Calculated properties

Compound & Space group & System & Method & Remark & ¹³⁹La isotropic hyperfine coupling constant [MHz] & ¹³⁹La dipolar hyperfine term A$_{dip}$ (A∥ = A$_{iso}$ + 2A_dip) [MHz] \\
\hline
hexagonal La2O3 & P-3m1 & Al on La's site next to a vacancy of O, charge -2, spin 1, on the O site with 4 La at a mean 2.39 Å, about C1 symmetry, nucleus: La with 6 O at 2.35 to 2.84 Å, 3.83 Å from the atom with the most spin & DD-PBE0 on HSE06 geometries & hardly checked against measurements for such a metal; the ground state is unsure; probably depends on the cell's size; the orbital term is left out, and may be large; the isotropic part lacks core polarization & 57.4 & 2.92 \\
α-Al$_2$O$_3$ & - & (C$_\text{Al}$ + La$_\text{Al}$) complex, charge 0, spin 1/2, about C1 symmetry, nucleus: La with 10 O at 2.11 to 2.97 Å, part of the defect, 3.17 Å from the atom with the most spin & PBEsol on HSE06 geometries & the isotropic part lacks core polarization & 6.83 & 2.78 \\
monoclinic ZrO$_2$ & - & (La$_\text{Zr}$ + N$_\text{O}$) complex, charge +3, spin 1/2, on the O site with 3 Zr at a mean 2.09 Å, about C1 symmetry, nucleus: La with 6 O at 2.21 to 2.43 Å and 1 N at 3.00 Å, part of the defect, 3.0 Å from the atom with the most spin & PBEsol on HSE06 geometries & the isotropic part lacks core polarization & -3.44 & 0.40 \\
HfZrO$_4$ & Pc, #7 & (La$_\text{Hf}$ + Va$_\text{O}$) complex, polar orthorhombic phase, Hf and Zr in alternate (001) planes, charge 0, spin 1/2, on the O site with 2 Hf and 1 Zr at a mean 2.11 Å, about C1 symmetry, nucleus: La with 7 O at 2.30 to 2.82 Å, part of the defect, 3.7 Å from the atom with the most spin & DD-PBE0 on HSE06 geometries & the isotropic part lacks core polarization & 364 & 42.4 \\